First-principles data

Within DFT-PBE, Ni$_{2}$Pt$_{2}$Co$_{2}$FeMn [Pmmm] (2/2 superlattice) is found to have a mean density of states in a window of roughly ±0.4 eV centred on E$_{F}$ of 0.970 states/eV per atom, a DOS spin polarization near E$_{F}$ of -25.88 % and a largest on-site spin moment of 3.317 μB.

Within revTPSS, Cr$_{2}$Ti$_{2}$CN$_{3}$ [Cmm2] (2/2 superlattice) is found to have a mean density of states in a window of roughly ±0.4 eV centred on E$_{F}$ of 0.397 states/eV per atom, a DOS spin polarization near E$_{F}$ of 12.37 % and a largest on-site spin moment of 2.256 μB.

Within DFT-PBE, InNi$_{2}$Sb [Pmn2$_{1}$] is found to have a mean density of states in a window of roughly ±0.4 eV centred on E$_{F}$ of 0.394 states/eV per atom.

Within DFT-PBE, WMoSrBaO$_{6}$ [P4/mmm] (2/2 superlattice) is found to have a ΔE$_{f}$ of -2.40 eV atom⁻¹.

ZrHfSeSTe$_{2}$ [Pm] (2/2 superlattice) was studied in DFT (LDA), where its mean density of states in a window of roughly ±0.4 eV centred on E$_{F}$ equals 0.243 states/eV per atom.

Within PBE+D3, a sheet of Ga2TeSe is found to have a calculated lowest direct band-gap energy E$_{dir}$ of 1.427 eV.

HfSSe [P3m1] was studied in PBE+D3(BJ), where its V/N equals 22.9 Å^3/atom.

Within DFT (LDA), a sheet of VTeSe (two layers, turned 180°, Se over a hollow) is found to have a largest on-site spin moment of 0.611 μB.